Simulation summary

DFT (PBEsol) predicts that MgHgCdSe3 (P3m1) (remark: doubtful: the gap is so narrow that the bands may be inverted) has a conduction-band effective mass of 0.04 mₑ. hybrid DFT (HSE06) predicts that CaCdPH (P63mc) (-1% biaxial strain in the (0001) plane) has a conduction-band effective mass of 0.44 mₑ. DFT (r2SCAN) predicts that Li2MnSnSe4 (I-4) (+3% biaxial strain in the (110) plane, other dimensions held) has a conduction-band effective mass of 0.52 mₑ. DFT (r2SCAN) gives InGaSSe (Pmn21) (+1% biaxial strain in the (001) plane) (remark: doubtful) a conduction-band effective mass of 0.42 mₑ. DFT (PBEsol) predicts that orthorhombic Li5PS4Cl2 (Amm2) (-4.5% uniaxial strain along [010], other dimensions held) has a conduction-band effective mass of 1.18 mₑ. DFT (LDA) gives monoclinic C3H4I2O2 (P2_1/c) a conduction-band effective mass of 3.25 mₑ. mBJ predicts that monoclinic C4H7I2NS2 (Cc) (at 2.5 GPa) (remark: doubtful) has a conduction-band effective mass of 9.33 mₑ. HSEsol predicts that Sr2AuSbO6 (C2/m) has a conduction-band effective mass of 2.82 mₑ. vdW-DF-cx gives trigonal KTlZn2As2 (P-3m1) (on the lattice of KTlZn2P2) a conduction-band effective mass of 0.30 mₑ. DFT (r2SCAN) predicts that orthorhombic ordered AlAs0.5Sb0.5 (Aem2) (remark: doubtful) has a conduction-band effective mass of 0.32 mₑ. DFT (r2SCAN) gives tetragonal Rb2NaLaF6 (I4/m) a conduction-band effective mass of 0.52 mₑ. revTPSS gives monoclinic AlB2N3 (C2/m) (at 1 GPa) a conduction-band effective mass of 0.63 mₑ. MGGAC predicts that trigonal HgInTeI (P3m1) (+1.6% biaxial strain in the (0001) plane, other dimensions held) has a conduction-band effective mass of 0.20 mₑ. DFT (r2SCAN) gives monoclinic SrSb4 (P2_1/c) a conduction-band effective mass of 0.51 mₑ. r²SCAN+D3(BJ) predicts that monoclinic CCl3F3Ge (C2/m) (on the lattice of CCl3F3Si) (remark: doubtful) has a conduction-band effective mass of 2.22 mₑ. r²SCAN+rVV10 gives Cs2Pb2AsP (R3m) a conduction-band effective mass of 0.46 mₑ. DFT (r2SCAN) predicts that cubic ordered K0.75Na0.25NbO3 (Im-3m) (-1.2% biaxial strain in the (111) plane) (remark: doubtful: the result may have an error that comes from the set-up or the analysis) has a conduction-band effective mass of 0.42 mₑ. BEEF-vdW predicts that trigonal Cd4TaNbO9 (P3c1) has a conduction-band effective mass of 0.40 mₑ. SOGGA predicts that tetragonal MgAg2SnS4 (P-42m) has a conduction-band effective mass of 0.12 mₑ. DFT (r2SCAN) predicts that monoclinic Y2LuScS6 (C2/m) has a conduction-band effective mass of 0.56 mₑ. DFT (PBEsol) gives CaC4O4 (I41/amd) (+0.8% uniaxial strain along [100]) a conduction-band effective mass of 2.19 mₑ. SCAN gives cubic Be3HgS4 (P-43m) (on the lattice of Be3HgSe4) a conduction-band effective mass of 0.21 mₑ. MGGAC predicts that monoclinic C5FeO5 (C2/c) has a conduction-band effective mass of 3.25 mₑ. DFT (PBEsol) gives rutile SnO2 (P42/mnm) (-2.25% biaxial strain in the (100) plane) a conduction-band effective mass of 0.21 mₑ. As measured, unstrained SnO2 (rutile, P42/mnm) has an electron mass of 0.24 m_e. DFT (r2SCAN) predicts that tetragonal Ca2HfO4 (I4/mmm) has a conduction-band effective mass of 0.52 mₑ. r²SCAN+D3(BJ) predicts that C2H8ClN (C2/m) has a conduction-band effective mass of 1.04 mₑ. r²SCAN+D3(BJ) predicts that triclinic C4H5BrClN3 (P-1) (remark: doubtful) has a conduction-band effective mass of 3.87 mₑ. DFT (r2SCAN) gives monoclinic C8H6Te2 (P2_1/c) (at 1 GPa) a conduction-band effective mass of 1.81 mₑ. DFT (PBEsol) predicts that orthorhombic germanium dioxide (GeO2) (Pbca) (on the lattice of TiO2) has a conduction-band effective mass of 0.17 mₑ. SOGGA gives monoclinic tin selenide (SnSe) (P2_1/m) (-2% uniaxial strain along [100]) (remark: doubtful) a conduction-band effective mass of 0.20 mₑ. DFT (r2SCAN) gives tetragonal Na2LiSbSe4 (I-4) (remark: doubtful: it relaxed to a cell whose proportions differ from the given one's by over 8%) a conduction-band effective mass of 0.81 mₑ. rSCAN gives tetragonal yttrium oxytelluride (Y2O2Te) (I4/mmm) (+2% biaxial strain in the (110) plane, other dimensions held) (remark: doubtful) a conduction-band effective mass of 1.58 mₑ.